First-principles data

glassy InGaZnO4, O atom (neighbours Ga at 1.88 Å (which has 4 O), Zn at 2.03 Å (4 O), In at 2.24 Å (5 O), In at 2.30 Å (5 O); 3.74 Å from the defect) at an O vacancy holding two H (charge +1; as H2; the missing O was bonded to 2 In and 1 Ga; nearest metals In at 2.1 Å, Ga at 2.3 Å, In at 3.0 Å, Ga at 3.7 Å and Ga at 3.8 Å) by HSE06 on r²SCAN geometries (remark: not checked against measurements; a learned potential made the glass; it may ionize in a larger cell; this form is never the stable one in HSE06) => ¹⁷O isotropic hyperfine coupling constant -76.2 MHz, ¹⁷O hyperfine principal value (smallest in magnitude) -69.6 MHz, ¹⁷O hyperfine principal value (intermediate in magnitude) -69.6 MHz, ¹⁷O hyperfine principal value (largest in magnitude) -89.3 MHz